CePmO<sub>2</sub>I<sub>2</sub> (P4mm) by r2SCAN+rVV10 => heat of formation -3.0 eV atom⁻¹
Cs<sub>2</sub>HfBr<sub>4</sub>Cl<sub>2</sub> (C2/m) by r2SCAN+rVV10 => heat of formation -2.1 eV atom⁻¹
Ca<sub>2</sub>Au<sub>17</sub> (R-3m) by DFT (r2SCAN) => heat of formation -0.3 eV atom⁻¹
ScMgAgAu (F-43m) by DFT (r2SCAN) => heat of formation -0.5 eV atom⁻¹
Sr<sub>2</sub>MgAu<sub>4</sub>In<sub>3</sub> (P-4m2) by DFT (r2SCAN) => heat of formation -0.6 eV atom⁻¹
Sn<sub>2</sub>Se<sub>3</sub>S (Pm) by r2SCAN+rVV10 => heat of formation -0.5 eV atom⁻¹
MgFe<sub>3</sub>(PO<sub>4</sub>)<sub>3</sub> (P1) by r2SCAN+U => heat of formation -2.3 eV atom⁻¹
Pd<sub>6</sub>AlSe<sub>2</sub> (I4mm) by DFT (r2SCAN) => heat of formation -0.4 eV atom⁻¹
Sc<sub>3</sub>Rh<sub>5</sub> (Cmmm) by DFT (r2SCAN) => heat of formation -0.8 eV atom⁻¹
VPdAsO (P4/nmm) by DFT (r2SCAN) => heat of formation -1.0 eV atom⁻¹
D019 WCo<sub>3</sub> (P6<sub>3</sub>/mmc) by DFT (r2SCAN) => heat of formation 0.1 eV atom⁻¹
Ba<sub>2</sub>AuIn (P4/mmm) by DFT (r2SCAN) => heat of formation -0.6 eV atom⁻¹
Rb<sub>3</sub>SmTb<sub>2</sub>Te<sub>6</sub> (C2/m) by r2SCAN+rVV10 => heat of formation -1.7 eV atom⁻¹
Ti3Te4 (P63/m) by r2SCAN+rVV10 => heat of formation -0.9 eV atom⁻¹
Sc<sub>2</sub>ZrNi<sub>9</sub> (P6<sub>3</sub>/mmc) by DFT (r2SCAN) => heat of formation -0.4 eV atom⁻¹
VSn<sub>4</sub> (Im-3m) by DFT (r2SCAN) => heat of formation 0.0 eV atom⁻¹